Q³ α-cristobalite SiO2(101) surface (4.9 SiOH nm⁻²), band of the O-H stretch of weakly hydrogen-bonded OH bonded to Si (the 3rd highest in wavenumber of 3 such; one mode per cell) at the reacting site after the step O-H* + HfI4 → O-HfI3* + HI, 1.6 nm² cell | DFT-PBEsol (remark: not checked against measurements; the product may have lower forms) | infrared intensity (per cell, field normal to the surface): 130 km/mol
silicon (100)-(2×1) surface with one OH group and one hydrogen atom per dimer and the groups lined up on one side of the row, band of the Si-H stretch of SiH bonded to three Si (one mode per cell) at the reacting site after the step O-H* + HfCl4 → O-HfCl3* + HCl, 1.2 nm² cell | DFT-PBEsol (remark: not checked against measurements; the product may have lower forms) | infrared intensity (per cell, field normal to the surface): 3.7 km/mol